Calculated properties

At the rev-vdW-DF2 level, the reaction Mo(OH)Cl4* → MoCl4* + OH* on Mo(111) (remark: this method missed its lab check; the path may rise further; only an estimate, as no saddle converged; further bonds break past the saddle; the top lies below the separated reactants or products) shows an activation energy (E_a) relative to the adsorbed reactant state of 0.01 eV.
At the rev-vdW-DF2 level, scission of surface-bound CNH into surface-bound NH and a carbon adatom on Ru(101̄5) (remark: this method missed its lab check) shows an activation energy (E_a) relative to the adsorbed reactant state of 1.10 eV.
At the optB88-vdW//rev-vdW-DF2 level, scission of surface-bound CH₃CO into surface-bound CH₃ and CO on Ir(111) (remark: the same calculation in rev-vdW-DF2 missed its lab check) shows an activation energy (E_a) relative to the adsorbed reactant state of 1.38 eV.
At the optB88-vdW//rev-vdW-DF2 level, the reaction Ta(N(CH3)2)3(NH3)* → Ta(HN(CH3)2)(N(CH3)2)2(NH2)* on N-terminated ε-TaN(10-11) (remark: the same calculation in rev-vdW-DF2 missed its lab check) shows an activation energy (E_a) relative to the adsorbed reactant state of 0.85 eV.
According to rev-vdW-DF2, the dissociation of adsorbed CH₂N into adsorbed HCN and H on Ni(111) (remark: this method missed its lab check) has an activation energy (E_a) relative to the adsorbed reactant state of 0.87 eV.
According to r2SCAN+rVV10//rev-vdW-DF2, the reaction SiH2I2* → SiHI2* + H* on Si-terminated tetragonal MoSi2(112) (remark: the same calculation in rev-vdW-DF2 missed its lab check) has an activation energy (E_a) relative to the adsorbed reactant state of 0.29 eV and a transition-state energy referenced to the vapour-phase reactant of -0.35 eV.
According to RPBE//rev-vdW-DF2, the loss of one Cl atom from adsorbed Al(CH₃)Cl to the Al/Co-terminated CoAl(110) surface, leaving Al(CH₃)* and Cl* has an activation energy (E_a) relative to the adsorbed reactant state of 0.15 eV.
At the optB88-vdW//rev-vdW-DF2 level, dissociation of adsorbed AlH₃Br into AlH₂Br* and H* on Al-terminated Al₃Ta(110) (remark: the same calculation in rev-vdW-DF2 missed its lab check) shows an activation energy (E_a) relative to the adsorbed reactant state of 0.22 eV.
According to optB88-vdW//rev-vdW-DF2, Al(N(CH₃)₂)3F → Al(N(CH₃)₂)3 + F (all species adsorbed, Al₃Ti(110), Al termination) (remark: the same calculation in rev-vdW-DF2 missed its lab check) has an activation energy (E_a) relative to the adsorbed reactant state of 0.62 eV.
At the RPBE//rev-vdW-DF2 level, the elementary step CH₂NH* → CH₂* + NH* on the Mo/N termination of β-Mo₂N(001) shows an activation energy (E_a) relative to the adsorbed reactant state of 1.53 eV and a transition-state energy referenced to the vapour-phase reactant of 0.04 eV.
At the r2SCAN+rVV10//rev-vdW-DF2 level, the transfer of one hydrogen atom from NH₃* to the surface, leaving NH₂*, on Rh(111) initially covered with 1.9 Cp rings/nm² (1.57 nm² cell) (remark: the same calculation in rev-vdW-DF2 missed its lab check on clean surfaces' barriers; the slab's lower magnetic state isn't used) shows an activation energy (E_a) relative to the adsorbed reactant state of 1.33 eV, an E_TS − E(separately adsorbed products) of 1.35 eV and a transition-state energy referenced to the vapour-phase reactant of 0.33 eV.
According to r2SCAN+rVV10//rev-vdW-DF2, the reaction SiH3SiH* → SiH3* + SiH* on Si/Ti-terminated C54-TiSi2(131) (axes a < b < c) (remark: the same calculation in rev-vdW-DF2 missed its lab check; an adsorbate has partly split) has an activation energy (E_a) relative to the adsorbed reactant state of 0.09 eV.
At the RPBE//rev-vdW-DF2 level, dissociation of adsorbed CH₂C(CH)CH₂ into CH₂C(C)CH₂* and H* on Al-terminated RuAl(100) (remark: the barrier may be too low, as DFT didn't follow the whole path) shows an activation energy (E_a) relative to the adsorbed reactant state of 1.43 eV.
At the RPBE//rev-vdW-DF2 level, the process Al(Me-amd)(C₂H₅)₂_ad → Al(Me-amd)(C₂H₅)_ad + C₂H₅_ad on the Al/Ni-terminated NiAl(110) slab (Me-amd: N,N'-dimethylacetamidinate) (remark: the reactant is unbound in this method, so this means little) shows an activation energy (E_a) relative to the adsorbed reactant state of 0.29 eV.
According to optB88-vdW//rev-vdW-DF2, CHCHCHCCH(ads) → CHCHCH(ads) + CHC(ads) on RhSi(011) with Si termination, MnP structure type, axes b < a < c (remark: the same calculation in rev-vdW-DF2 missed its lab check) has an activation energy (E_a) relative to the adsorbed reactant state of 1.34 eV.
According to RPBE//rev-vdW-DF2, the reaction Ni(Cp)* → Ni(cyclo[CCHCHCHCH])* + H* on Si-terminated NiSi2(111) has an activation energy (E_a) relative to the adsorbed reactant state of 1.77 eV.
At the rev-vdW-DF2 level, the reaction AlH2(iPr-amd)* → AlH(iPr-amd)* + H* on Cu(111) (iPr-amd: N,N'-diisopropylacetamidinate) (remark: this method missed its lab check) shows an activation energy (E_a) relative to the adsorbed reactant state of 0.02 eV and a transition-state energy referenced to the vapour-phase reactant of -1.76 eV.
At the optB88-vdW//rev-vdW-DF2 level, the reaction CCCC* → CCC* + C* on Si-terminated PtSi(011) (axes b < a < c) (remark: the same calculation in rev-vdW-DF2 missed its lab check; the surface itself rearranges) shows an activation energy (E_a) relative to the adsorbed reactant state of 2.93 eV.
At the rev-vdW-DF2 level, hydrogen loss from adsorbed CHCHCHCHC (CHCHCHCHC* → CCHCHCHC* + H*) on the Ni/Si-terminated NiSi(010) slab with bulk axes b < a < c (remark: this method missed its lab check; the surface itself rearranges) shows an activation energy (E_a) relative to the adsorbed reactant state of 1.36 eV.
According to RPBE//rev-vdW-DF2, the loss of one H atom from adsorbed Rh(CH₂CHCH₂)₂ to the Al/Rh-terminated RhAl(110) surface, leaving Rh(CH₂CHCH₂)(CH₂CHCH)* and H* has an activation energy (E_a) relative to the adsorbed reactant state of 0.36 eV.
At the optB88-vdW//rev-vdW-DF2 level, the reaction Ti(CH3CH(CH3)O)4* → Ti(CH3CH(CH3)O)3* + CH3CH(CH3)O* on Al-terminated γ-TiAl(110) (remark: the same calculation in rev-vdW-DF2 missed its lab check) shows an activation energy (E_a) relative to the adsorbed reactant state of 0.85 eV and a transition-state energy referenced to the vapour-phase reactant of -2.71 eV.
According to r2SCAN+rVV10//rev-vdW-DF2, decomposition of adsorbed Al(CH₃)₃ to adsorbed Al(CH₃)₂ and adsorbed CH₃ on Al-terminated θ-CuAl₂(001) (remark: the same calculation in rev-vdW-DF2 missed its lab check) has an activation energy (E_a) relative to the adsorbed reactant state of 0.10 eV and a transition-state energy referenced to the vapour-phase reactant of -1.03 eV.
At the optB88-vdW//rev-vdW-DF2 level, the reaction BO* → B* + O* on Si-terminated CoSi2(111) (remark: the same calculation in rev-vdW-DF2 missed its lab check; only an estimate, as no saddle converged) shows an activation energy (E_a) relative to the adsorbed reactant state of 1.93 eV.
According to RPBE//rev-vdW-DF2, CH₃OH* → CH₃* + OH* on Si-terminated TaSi₂(101̄2) (remark: a structure isn't fully relaxed; a lower path, on which other bonds change too, may exist) has an activation energy (E_a) relative to the adsorbed reactant state of 1.11 eV and a transition-state energy referenced to the vapour-phase reactant of 1.07 eV.
According to RPBE//rev-vdW-DF2, cyclo[C(CH₂CH₃)(SiH₂)CHCHCHCH]* to cyclo[C(CH₂CH₃)(SiH)CHCHCHCH]* + H* over Ni-terminated δ-Ni₂Si(100) (axes b < a < c) has an activation energy (E_a) relative to the adsorbed reactant state of 0.16 eV.